DFT results

Compound & Case & Theory & Remark & Result \\
\hline
NH2NH adsorbed on the Rh(111) surface precovered with 6.0 × 10^14 Cl atoms/cm² & A = 1.01 nm² & optB88-vdW//rev-vdW-DF2 & the same calculation in rev-vdW-DF2 missed its lab check on clean surfaces & formation energy relative to NH3(g) and H2(g) 0.65 eV; weakening of adsorption relative to the clean surface (positive if weaker) 0.18 eV \\
N on O's site in amorphous In-Ga-Zn oxide (In:Ga:Zn = 10:1:1) & at an O site originally bonded to In at 2.01 Å, In at 2.12 Å, In at 2.14 Å, Fermi level at the conduction band minimum, against ½N2 and ½O2 & HISS & a learned potential made the glass; not checked against measurements, and a related check on crystals missed; one site in one model & formation energy of the defect in the +1 charge state 5.95 eV; formation energy of the defect in the -1 charge state 4.27 eV \\
interstitial O in amorphous In-Ga-Zn oxide (In:Ga:Zn = 1:3:2) & at a site where it rests at charge 0 as a peroxide ion, with O bonded to Ga at 1.87 Å, Zn at 2.07 Å, and O bonded to In at 2.19 Å, In at 2.25 Å, Fermi level at the conduction band minimum, against ½O2 & DFT-HSE06 & a learned potential made the glass; not checked against measurements, and a related check on crystals missed; one site in one model & formation energy of the defect in the 0 charge state 1.03 eV; formation energy of the defect in the -2 charge state -1.52 eV \\
surface-bound BBB on PtSi (011) in the b < a < c axis setting, Si-terminated & - & rev-vdW-DF2 & this method missed its lab check & formation energy relative to BH3(g) and H2(g) -0.63 eV \\
Ru(CH3)/Ru(0001) & - & rev-vdW-DF2 & this method missed its lab check & formation energy, ΔE_form, using solid Ru, CH4 gas and H2 gas as references 1.41 eV \\
nitrogen substituting for oxygen in amorphous indium gallium zinc oxide (In:Ga:Zn = 1:1:4) & O site, d(O–Zn) = 1.97, 1.97 Å and d(O–In) = 2.08, 2.48 Å in the defect-free cell, EF = E_CBM, chemical potentials from ½N2 and ½O2 & DD-PBE0 & a learned potential made the glass; not checked against measurements, and a related check on crystals missed; one site in one model & formation energy of the defect in the +1 charge state 5.70 eV; formation energy of the defect in the -1 charge state 3.55 eV \\
cyclo[CCCHCHCH] adsorbed on Si-terminated ZrSi2(021) (axes c < a < b) & - & RPBE//rev-vdW-DF2 & the same calculation in rev-vdW-DF2 missed its lab check & formation energy relative to CH4(g) and H2(g) 6.75 eV \\
cyclo[C(CH2CH3)(SiI2)CHCHCHCH] adsorbed on Ni/Si-terminated NiSi(010) (axes b < a < c) & - & rev-vdW-DF2 & this method missed its lab check; some starts fell apart, so it may be short-lived & ΔEf [CH4(g)/SiH4(g)/HI(g)/H2(g) reference] 2.40 eV \\
nitrogen substituting for oxygen in amorphous indium gallium zinc oxide (In:Ga:Zn = 1:1:2) & on O site, pre-defect bond distances 1.83 Å to Ga and 1.95/1.97/2.05 Å to Zn, EC − EF = 0, w.r.t. ½N2 and ½O2 & DFT-r2SCAN & a learned potential made the glass; not checked against measurements, and a related check on crystals missed; one site in one model & formation energy of the defect in the -1 charge state 3.92 eV \\
CH3NH/Mo(110) & - & r2SCAN+rVV10//rev-vdW-DF2 & the same calculation in rev-vdW-DF2 missed its lab check & reaction energy to form it from the gases CH4, NH3 and H2 -0.31 eV \\
CH3CH2C adsorbed on Al-terminated theta-CuAl2(001) & - & r2SCAN+rVV10//rev-vdW-DF2 & the same calculation in rev-vdW-DF2 missed its lab check & formation energy relative to CH4(g) and H2(g) 2.30 eV \\
nitrogen substituting for oxygen in amorphous indium gallium oxide with In:Ga = 2:1 & where the host O had bonds of 1.85 Å to Ga and 2.07 and 2.11 Å to In, Fermi level at the bottom of the conduction band, with respect to 1/2 N2 and 1/2 O2 & DFT-r2SCAN & a learned potential made the glass; not checked against measurements, and a related check on crystals missed; one site in one model; may include the glass's own relaxation & formation energy of the defect in the +1 charge state 5.78 eV; formation energy of the defect in the -1 charge state 4.46 eV \\
Si(CH3)2/W(110) & - & optB88-vdW//rev-vdW-DF2 & the same calculation in rev-vdW-DF2 missed its lab check & reaction energy to form it from the gases CH4, SiH4 and H2 -0.67 eV \\
adsorbed CH2CC on ε-TaN(10-11) (N termination) & - & RPBE//rev-vdW-DF2 & the same calculation in rev-vdW-DF2 missed its lab check & formation energy relative to CH4(g) and H2(g) 3.39 eV \\
substitutional chlorine impurity (Cl_O) in amorphous InGaZnO4 & on a threefold O site with Ga (1.83, 1.85 Å) and Zn (1.96 Å) neighbors in the defect-free host, Fermi energy at the conduction band edge, with respect to ½Cl2 and ½O2 & DD-PBE0 & a learned potential made the glass; not checked against measurements; one site in one model & formation energy of the defect in the +1 charge state 2.37 eV \\
SiH3SiH2SiH2 adspecies on the Si termination of C54 TiSi2(111) & - & rev-vdW-DF2 & this method missed its lab check & formation energy relative to SiH4(g) and H2(g) -0.80 eV \\
BC adsorbed on Al-terminated RuAl(100) & - & rev-vdW-DF2 & this method missed its lab check & reaction energy to form it from the gases BH3, CH4 and H2 1.78 eV \\
Al(acac)Cl adsorbed on Al/Sc-terminated Al3Sc(111) & acac: acetylacetonate & optB88-vdW//rev-vdW-DF2 & the same calculation in rev-vdW-DF2 missed its lab check; some starts fell apart, so it may be short-lived & energy of formation from Al(s), CH4(g), H2O(g), HCl(g) and H2(g) 0.75 eV \\
cyclo[C(CCH3)CCHCHCH](ads) on NiAl(110), Al/Ni-terminated & - & r2SCAN+rVV10//rev-vdW-DF2 & the same calculation in rev-vdW-DF2 missed its lab check & formation energy relative to CH4(g) and H2(g) 8.98 eV \\
oxygen vacancy near the a-HfO2/a-SiO2 interface & 2.7 Å into a-HfO2 from interface 1, 3 Hf neighbors, EF = E_VBM(a-HfO2), O2 molecule reference & DFT-r2SCAN & one site in one model; not checked against measurements & formation energy, charge state 0 6.79 eV \\
AlH(hexafluoroacetylacetonate) adsorbed on Ir(111) & hfac: hexafluoroacetylacetonate & RPBE//rev-vdW-DF2 & the same calculation in rev-vdW-DF2 missed its lab check; a bond is so stretched that an adsorbate may be little more than its pieces; some starts fell apart, so it may be short-lived & energy of formation from Al(s), H2O(g), CH4(g), HF(g) and H2(g) 9.20 eV \\
CH3C(CH2)N adsorbed on Si-terminated Mo3Si(110) & - & rev-vdW-DF2 & this method missed its lab check & reaction energy to form it from the gases CH4, NH3 and H2 2.09 eV \\
surface-bound Ir(CH2CHCH2)2(CH2CHCH) on IrSi (011) in the b < a < c axis setting, Si-terminated & - & rev-vdW-DF2 & this method missed its lab check & formation energy, ΔE_form, using solid Ir, CH4 gas and H2 gas as references 7.84 eV \\
chlorine substituting for oxygen in amorphous indium gallium zinc oxide (In:Ga:Zn = 2:3:1) & on a threefold O site with Ga (1.85, 2.02 Å) and In (2.09 Å) neighbors in the defect-free host, Fermi energy at the conduction band edge, with respect to ½Cl2 and ½O2 & DFT-r2SCAN & a learned potential made the glass; not checked against measurements; one site in one model; in a larger cell the conduction band may take its electrons & formation energy of the defect in the -1 charge state 3.79 eV \\
Cl on O's site in amorphous In-Zn oxide (In:Zn = 1:5) & at an O site originally bonded to Zn at 1.94 Å, Zn at 1.94 Å, Zn at 2.03 Å, Zn at 2.14 Å, Fermi level at the conduction band minimum, against ½Cl2 and ½O2 & DFT-r2SCAN & a learned potential made the glass; not checked against measurements; one site in one model; in a larger cell the conduction band may take its electrons; includes a lasting rearrangement of the glass & formation energy of the defect in the -1 charge state 3.58 eV \\
an O vacancy in amorphous In-Ga-Zn oxide (In:Ga:Zn = 2:1:3) & mean over sites, Fermi level at the conduction band minimum, against ½O2 & DFT-r2SCAN & a learned potential made the glass; not checked against measurements & formation energy of the defect in the +2 charge state 2.69 eV \\
SiFN(CH3)2 on the Co/Si-terminated (100) surface of CoSi & - & RPBE//rev-vdW-DF2 & the same calculation in rev-vdW-DF2 missed its lab check & E_form relative to CH4, NH3, SiH4, HF and H2 gases 0.61 eV \\
Hf(NH2)I2 on the Hf/N-terminated (100) surface of HfN & - & r2SCAN+rVV10//rev-vdW-DF2 & the same calculation in rev-vdW-DF2 missed its lab check & formation energy relative to Hf(s), HI(g), NH3(g) and H2(g) -6.68 eV \\
interstitial O in amorphous In-Ga oxide (In:Ga = 1:5) & at a site where it rests at charge 0 as a peroxide ion, with O bonded to Ga at 1.85 Å, Ga at 2.34 Å, and O bonded to Ga at 1.96 Å, In at 2.18 Å, Fermi level at the conduction band minimum, against ½O2 & HISS & a learned potential made the glass; not checked against measurements, and a related check on crystals missed; one site in one model & formation energy of the defect in the 0 charge state 1.13 eV \\
fluorine interstitial (F_i) in a-In-Ga-Zn-O with In:Ga:Zn = 4:1:1 & site where it relaxes to a fluoride ion in charge state -1, F coordinated to two In atoms at 2.09 and 2.13 Å, EF at the CBM, relative to ½F2 & DFT-r2SCAN & a learned potential made the glass; not checked against measurements; one site in one model & formation energy of the defect in the -1 charge state -3.49 eV \\
CH2C(CH2)N/Cu(111) & - & RPBE//rev-vdW-DF2 & the same calculation in rev-vdW-DF2 missed its lab check & reaction energy to form it from the gases CH4, NH3 and H2 6.19 eV \\
CCHCHCC adsorbed on Al/Ir-terminated IrAl(110) & - & r2SCAN+rVV10//rev-vdW-DF2 & the same calculation in rev-vdW-DF2 missed its lab check & formation energy relative to CH4(g) and H2(g) 7.70 eV \\